Calculated properties

DFT (PBEsol) gives the (0001) surface plane of beryllium oxide (BeO) (P6₃/m, No. 176) (8.3 Å film) an E_vac − E_VBM of 7.5 eV.
HSEsol predicts that the (100) surface plane of CaRhBi (Pnma, No. 62) (3.6 Å film) (remark: doubtful: this k-mesh is coarse for a metal) has an E_vac − E_VBM of 3.8 eV.